1. NbSn2S3Se3 (P3m1): optB88-vdW density of states N(E) averaged over approximately E_F ± 0.4 eV 0.254 states/eV per atom
2. Al5BN3As3 (P3m1), O substituting for N (site 1 of 3), 1 in 12: DFT (PBEsol) density of states N(E) averaged over approximately E_F ± 0.4 eV 0.155 states/eV per atom
3. Cs2ThI6 (Fm-3m), (111) surface, 6.9 Å film: DFT (r2SCAN) VBM depth below vacuum 6.25 eV
4. Sr3Pt (P312, #149), point defect La_Sr, 1 in 18: OFR2 density of states N(E) averaged over approximately E_F ± 0.4 eV 0.704 states/eV per atom
5. Sn2GeSeTe2 (P3m1, #156), point defect P_Se (next to 6 Sn), 1 in 6: hybrid DFT (HSE06) (remark: doubtful: it includes the strain energy of another functional's geometry) ΔE_sub 1.20 eV
6. MgHf2Ni2, (100) slab, about 7 Å thick (on the ordered crystal's own axes), with Ti for the outermost Hf: DFT (PBEsol) density of states N(E) averaged over approximately E_F ± 0.2 eV 1.002 states/eV per atom, DOS spin polarization near E_F 5.84 %, highest spin moment of any atom 0.128 μB
7. Pb4SnS4Se (C2, #5), point defect Al_Sn, 1 in 5: hybrid DFT (HSE06) (remark: doubtful: the cells may differ in a second way, such as a distortion that only some of them made, so their differences needn't come from the stated change) ΔE_sub -0.78 eV
8. TaCrGe (P-62m, #189), (10-10) slab, 17.4 Å film: MACE-MPA-0 (machine-learned potential) E_surf 2.08 J m⁻²
9. Ta4B3Sn (P63/mmc), neutral Ta vacancy (6-fold site), 48-atom cell, from the pure elements: DFT (r2SCAN) E_form 7.51 eV
10. Y2ScIn2 (P4/mbm, #127), (100) slab, 11.7 Å film: DFT (PBEsol) density of states N(E) averaged over approximately E_F ± 0.2 eV 1.200 states/eV per atom
11. CaRhSn2 (Cmcm, #63), (001) slab, 7.5 Å film: DFT (PBEsol) (remark: doubtful) density of states N(E) averaged over approximately E_F ± 0.2 eV 0.508 states/eV per atom
12. FrAt (Pm-3m, #221): hybrid DFT (HSE06) calculated direct band gap 3.475 eV
13. Hf2TaNbN2 (P4mm, #99): optB88-vdW (remark: doubtful: it includes the strain energy of another functional's geometry) ΔE_mix vs. P4/nmm HfNbN and P4/nmm HfTaN -1.832 meV atom⁻¹
14. LaYPt2 (Amm2, #38), (010) slab, 3.8 Å film: DFT (PBEsol) density of states N(E) averaged over approximately E_F ± 0.2 eV 0.720 states/eV per atom
15. BaCuBiSe3 (P-1, #2), point defect Co_Cu, 1 in 6: hybrid DFT (HSE06) calculated largest gap near E_F 1.114 eV, calculated gap between the highest occupied and lowest unoccupied levels 1.114 eV, total spin moment per cell 2 μB, highest spin moment of any atom 1.921 μB
16. PdGeSe4 (P2/m, #10): PBEsol+DMFT maximum dynamically screened moment of a d shell in the paramagnetic state 0.034 μB, max. d-shell μ_inst 0.960 μB, mass enhancement factor 1.019
17. Ta5Si3 (Fmmm), Cd substituting for Ta (4-fold site), 1 in 20: MS0 density of states N(E) averaged over approximately E_F ± 0.4 eV 0.370 states/eV per atom
18. Ti3Sb (I4/mcm, #140), (101) slab, 7.0 Å film: DFT-LDA (remark: doubtful: it includes the strain energy of another functional's geometry) E_surf 1.89 J m⁻²
19. WReSe4, 2D sheet: DFT (r2SCAN) average nearest-neighbour interatomic distance 2.513 Å, out-of-plane distance between the outermost atoms 3.528 Å, unit cell dimension a 3.261 Å, b lattice parameter 5.793 Å, average distance from Se to its 3 nearest neighbors 2.537 Å
20. TiCo4Au (F-43m, #216), point defect Ag_Au, 1 in 4: MS0 (remark: doubtful: it includes the strain energy of another functional's geometry) ΔE_sub 0.67 eV
21. TiRh6Al5 (Cmmm): DFT (r2SCAN) unit cell dimension a 4.230 Å, b lattice parameter 12.68 Å, lattice constant c 6.034 Å
22. Zr5Ge3N (P63/mcm, #193): DFT-LDA density of states N(E) averaged over approximately E_F ± 0.4 eV 0.469 states/eV per atom
23. FePt2Ga (I4/mmm), neutral Ga-on-Fe antisite, 32-atom cell: DFT (PBEsol) average nearest-neighbor outward relaxation at the defect site 0.021 Å, max. displacement of host atoms 0.111 Å
24. Cr3Mn4 (I4/mmm, #139), (101) slab, 8.2 Å film: HSEsol (remark: doubtful: it includes the strain energy of another functional's geometry) E_surf 3.95 J m⁻²
25. Ir6CoGa5 (Immm, #71), (001) slab, 19.1 Å film: hybrid DFT (HSE06) (remark: doubtful) work function φ 5.02 eV
26. ZrTi7N8 (Cmmm), S substituting for N (site 1 of 3), 1 in 16: DFT (r2SCAN) ΔE_sub 2.44 eV
27. Sr2TaNbO6 (P4/mmm, #123), point defect V_Ta⁰, 40-atom cell, from the pure elements: PET-OMat-S (machine-learned potential) E_form 1.23 eV
28. Mg4IrRh3 (R-3m, #166), point defect Ir_Mg⁰ (next to 3 Ir and 5 Rh), 32-atom cell, from the pure elements: DFT (PBEsol) E_form 0.60 eV
29. YAg8Al4 (C2/m, #12), point defect Cu_Ag (12-fold site), 1 in 16: DFT (PBEsol) density of states N(E) averaged over approximately E_F ± 0.4 eV 0.343 states/eV per atom
30. Cs3OsO4 (I4/mmm, #139), point defect V_Cs⁰ (4-fold site), 32-atom cell, from the pure elements: WC (remark: doubtful: it includes the strain energy of another functional's geometry) E_form 1.76 eV
31. Y2Sc5InN8 (C2/m, #12), point defect V_N⁰ (next to 3 Sc and 3 Y), 32-atom cell: r²SCAN+D3(BJ)-ATM calculated largest gap near E_F 0.933 eV, calculated gap between the highest occupied and lowest unoccupied levels 0.000 eV
32. ZrMn2Pd9 (P4/mmm, #123), point defect Ag_Pd (site 4 of 4), 1 in 18: DFT (PBEsol) unit cell dimension a 3.902 Å, lattice constant c 11.71 Å, average nearest-neighbor distance at the 12-coordinate dopant site 2.792 Å, relative change in volume per atom 0.675 %